| Crystal | Symmetry | Case | Theory | Result |
|---|---|---|---|---|
| ordered In0.5Ga0.5Ni | P4/mmm, no. 123 | - | HSE06 | DOS near EF (about ±0.2 eV) 0.298 states/eV per atom; average vF 8.793 10⁵ m/s; VRH shear modulus G 54.81 GPa; modulus of elasticity (Hill average) 146.1 GPa; elastic modulus C11 196.1 GPa; elastic modulus C12 127.3 GPa |
| Sr4Au2N | I4/mmm, no. 139 | - | GGA-PBEsol | DOS near EF (about ±0.2 eV) 0.466 states/eV per atom; VRH shear modulus G 17.83 GPa; modulus of elasticity (Hill average) 46.60 GPa; elastic modulus C11 77.83 GPa; elastic modulus C12 13.00 GPa; elastic modulus C13 27.75 GPa |
| TiNbCu3Al | Amm2, no. 38 | - | r²SCAN | DOS near EF (about ±0.2 eV) 0.728 states/eV per atom; ħω_p (directional average) 2.792 eV; directionally averaged resistivity–mean free path product 17.95 10⁻¹⁶ Ω m² |
| ordered PtS1.5Te0.5 | P3m1, no. 156 | +1.5% (0001) biaxial strain | optB88-vdW | DOS near EF (about ±0.2 eV) 0.262 states/eV per atom; total energy per atom referenced to zero strain 4.168 meV per atom; mean in-plane stress σ∥ (positive = tensile) 2.319 GPa |